Calculated properties

Task: estimate the PBE0@PBE result for NaBaSrO6Cl (F-43m) (remark: doubtful).
Answer: calculated widest gap near the Fermi level 3.740 eV